Computed values

We ran GGA-PBEsol on a neutral Mg-on-Au antisite in MgSc2Au (space group P4/mmm) (32-atom cell) and found that its electronic density of states near the Fermi level (within about 0.4 eV) is 0.795 states/eV per atom.
When a neutral Al vacancy defect (Vac_Al) (12-fold site) in Ti2Co3Al3 (space group P4mm, no. 99) (32-atom cell) is calculated with GGA-PBEsol, the electronic density of states near the Fermi level (within about 0.4 eV) is 0.699 states/eV per atom.
We ran rev-vdW-DF2 on a neutral Mo vacancy defect (Vac_Mo) (next to 6 Se) in TaMo3Se7Te (space group Cm, no. 8) (24-atom cell) and found that its electronic density of states near the Fermi level (within about 0.4 eV) is 0.324 states/eV per atom.
We ran HSE06 on a neutral Ir-on-Ta antisite in Ta2IrAl3 (space group P63/mmc) (36-atom cell) and found that its electronic density of states near the Fermi level (within about 0.4 eV) is 0.377 states/eV per atom.
When a neutral Zn vacancy defect (Vac_Zn) (14-fold site) in ScCu2Zn10 (space group P-1, no. 2) (26-atom cell) is calculated with r2SCAN+D3(BJ), the electronic density of states near the Fermi level (within about 0.4 eV) is 0.349 states/eV per atom.
When a neutral Nb-on-Pd antisite (Nb_Pd) (site 5 of 5) in NbPd14Ag (space group P4/mmm, no. 123) (32-atom cell) is calculated with HSE06, the electronic density of states near the Fermi level (within about 0.4 eV) is 0.467 states/eV per atom.
When Ag2AlTe3 (space group Cc, no. 9) is calculated with r²SCAN, the electronic density of states near the Fermi level (within about 0.4 eV) is 0.480 states/eV per atom.
We ran HSE06 on a C dopant on a N site (C_N) (next to 3 Ga and 1 In) in InGa3N3As (space group Cm, no. 8) (1 in 12) and found that its electronic density of states near the Fermi level (within about 0.4 eV) is 0.069 states/eV per atom.
We ran HSE12 on a neutral Se vacancy defect (Vac_Se) in Y6Te3Se2 (space group C2/m, no. 12) (33-atom cell) and found that its electronic density of states near the Fermi level (within about 0.4 eV) is 0.479 states/eV per atom.
We ran GGA-PBEsol on ZrAuCu3Ni (space group R3m, no. 160) (remark: doubtful: the average over energy may be far from the value at the Fermi level itself, and can even change the other way) and found that its electronic density of states near the Fermi level (within about 0.4 eV) is 0.498 states/eV per atom.
We ran r2SCAN+SOC on a Zr dopant on a W site (Zr_W) (site 1 of 2) in TiTaW2Co12 (space group Amm2, no. 38) (1 in 4) and found that its electronic density of states near the Fermi level (within about 0.4 eV) is 0.821 states/eV per atom.
We ran BEEF-vdW on an In dopant on a Pd site (In_Pd) in SrPdZnGe2 (space group I-4m2, no. 119) (1 in 5) and found that its electronic density of states near the Fermi level (within about 0.4 eV) is 0.299 states/eV per atom.